Computed values

## amorphous phase of InGaZnO4 (3 K/ps quench), Ga atom (bonded to 5 O; to 4 O without the defect; 2.37 Å from the defect) at interstitial H (charge -1; as a hydroxyl; nearest metals Ga at 2.4 Å, In at 2.6 Å, Ga at 2.7 Å, Ga at 2.9 Å and Zn at 3.1 Å)
r2SCAN results
remark: such values missed their lab check; a learned potential made the glass; metals trap two of the electrons, and in HSE06 such forms are almost never as stable as charge +1
⁷¹Ga QCC (C_Q): -18.6 MHz
EFG tensor asymmetry: 0.30